compound & space group & method & electron effective mass m* [m_e] \\
\hline
Mg1 O4 Sc2 & R3m, No. 160 & DFT (LDA) & 0.78 \\